First-principles data

Within SevenNet-l3i5 (machine-learned potential), SbAsO₄ (I4₁/a, tetragonal) (remark: without LO-TO splitting) is found to have a maximum zone-center phonon frequency (no LO-TO splitting) of 728 1/cm. TiSc₂N₃ (P3̄m1, trigonal) was studied in DFT-PBEsol, where its ab-plane electron-phonon resistivity at room temperature equals 16.80 uOhm cm, its c-axis resistivity due to electron-phonon scattering at room temperature equals 32.20 uOhm cm, its electron-phonon coupling parameter equals 0.356 and its mean free path of electrons at room temperature equals 7.978 nm.